Calculated properties

LDA gives polar orthorhombic ZrO2 (space group Pca2_1) with 12.5% of the cations replaced by Sc and 6.25% by Mo (stress-free, one quasi-random Zr26Sc4Mo2O64 cell, single domain, axis 1 the long one and 3 along the polarization as counted from fluorite) (remark: not checked against measurements) an elastic constant C44 of 81 GPa, an elastic constant C55 of 81 GPa and an elastic constant C66 of 115 GPa.
HSE06 gives polar orthorhombic (Pca21) ZrO2 with C on 1.56% of the anion sites and compensating vacancies on 1.56% of the O sites (stress-free, Zr32CO62 cell, single domain, axis 1 the long one and 3 along the polarization as counted from fluorite) (remark: not checked against measurements) an elastic constant C44 of 81 GPa, an elastic constant C55 of 71 GPa and an elastic constant C66 of 104 GPa.
PBEsol predicts that Pca2₁ Hf0.25Zr0.75O2 with 6.25% Ga on cation sites, compensated by vacancies on 1.56% of O sites (stress-free, one quasi-random Zr23Hf7Ga2O63 cell, single domain, axis 1 the long one and 3 along the polarization as counted from fluorite) (remark: not checked against measurements) has an elastic constant C44 of 67 GPa, an elastic constant C55 of 60 GPa and an elastic constant C66 of 98 GPa.
HSE06 predicts that polar orthorhombic ZrO2 (space group Pca2_1) with 6.25% of the cations replaced by Ge and 6.25% by Ti (stress-free, one quasi-random Zr28Ge2Ti2O64 cell, single domain, axis 1 the long one and 3 along the polarization as counted from fluorite) (remark: not checked against measurements; the polar phase is strongly distorted) has an elastic constant C44 of 72 GPa, an elastic constant C55 of 20 GPa and an elastic constant C66 of 73 GPa.